Calculated properties

When VNi2Si (Fm-3m) is calculated with optB86b-vdW, the average volume per atom is 11.4 Å3/atom.
We ran DFT (PBE) on CuGaSSe (P3m1) and found that its average volume per atom is 21.5 Å3/atom.
We ran DFT-LDA on Al₃B₅As₈ (Pm) (at 1.5 GPa) and found that its density of states within about 0.4 eV of the Fermi energy is 0.232 states/eV per atom.
When ordered GaP₀.₅Sb₀.₅ (R3m) (-2.4% biaxial strain in the (11-20) plane) is calculated with DFT (PBE), the unit-cell edge length a is 4.091 angstrom, the cell parameter along the c axis is 39.71 angstrom, the density ρ is 4.962 g/cm3, the avg. NN distance r_NN is 2.446 angstrom, the shortest bond length from Ga to its first coordination sphere is 2.343 angstrom and the largest Ga–ligand distance in the first coordination shell is 2.641 angstrom.
When NbAl₂ (P6₂22) is calculated with DFT (PBEsol), the average volume per atom is 16.6 Å3/atom.
When ordered In₀.₅Al₀.₅Sb (P-4m2) (+0.5% uniaxial strain along [100]) is calculated with DFT (PBEsol), the hole effective mass (harmonic mean over directions) is 0.078 m_e, the strain-induced change in total energy is 0.160 meV atom⁻¹ and the uniaxial stress σ (positive in tension) is 0.328 GPa.
We ran r2SCAN+rVV10 on Pb₂ZrGeO₆ (Amm2) and found that its average volume per atom is 13.5 Å3/atom.
We ran DFT (PBEsol) on RbKMg2F6 (Fm-3m) and found that its m_e* is 0.48 m_e.